Computed values

1. CaF$_{2}$ (space group Fm-3m), (111) biaxial strain, ε = -0.5%: AM05 hole mass (harmonic mean over directions) 1.944 m_e, energy relative to the unstrained cell 0.434 meV/atom, mean in-plane stress, positive in tension -0.638 GPa
2. AlTlF$_{4}$ (space group I4/mcm), +1.5% biaxial (110) strain at constant perpendicular cell length: DFT-PBE (remark: doubtful) hole mass (harmonic mean over directions) 1.317 m_e